{"compound": "CuAu-ordered Ga0.5Al0.5N", "method": "r2SCAN", "remark": "doubtful: it includes the strain energy of another functional's geometry", "energy difference ΔE with respect to the Pmn21 phase [meV atom⁻¹]": 11.82}
{"compound": "HfTiN2", "space_group": "Pmmn", "method": "PBE", "ΔHf [eV/atom]": -1.65}